Simulation summary

a-BN (sp²), one NH3 molecule, at one cell's bottleneck, in a ring of 7 B and 7 N atoms, centred 1.29 Å from the nearest atom of the undisturbed glass, closest contact N to B 1.45 Å, at the transition state by r2SCAN+rVV10 (remark: the glass is a bond-switching model; bonds of the glass change; for the intact gas, which may also react with the glass; a lower path may be missing) -> net AIM charge on the molecule -0.09 e, longest molecular bond length 1.040 Å, displacement of the most displaced atom of the amorphous host 1.25 Å, deformation energy of the glass 3.79 eV
amorphous phase of Si$_{2}$N$_{2}$O, one H2 molecule, saddle point at one simulation cell's bottleneck, Si5N5 ring, centered 2.09 Å from the closest atom of the pristine glass, closest contact H···O = 2.21 Å by r2SCAN+rVV10 (remark: a learned potential made the glass) -> net AIM charge on the molecule -0.03 e, molecular bond length 0.740 Å, displacement of the most displaced atom of the amorphous host 0.20 Å, deformation energy of the glass 0.18 eV